We ran r2SCAN meta-GGA on Ba2MnSi3 (Fmmm, orthorhombic) and found that its atomic volume is 26.6 A^3/atom.
We ran r2SCAN+D3(BJ)+SOC on the neutral point defect V_Cu in Ba4Mg2RhCu (P-6m2, hexagonal) (32 atoms/cell) and found that its average DOS within approximately ±0.4 eV of the Fermi level is 0.857 states/eV per atom.